DFT results

Compound	System	Theory	Remark	Harmonic frequency ω [cm⁻¹]
(101) surface of α-cristobalite SiO<sub>2</sub> with 4.9 Q³ silanols/nm²	band of the torsion of OH bonded to Si (one mode per cell) at the reacting site before the step Zn-O-H* + HfCl4 → Zn-O-HfCl3* + HCl (earlier: ZnMe2 binds at O-H and loses Me as CH4, then H2O replaces the grafted group's Me with OH, releasing CH4), simulation cell of 1.6 nm²	rev-vdW-DF2	such values missed their lab check in r2SCAN+rVV10	921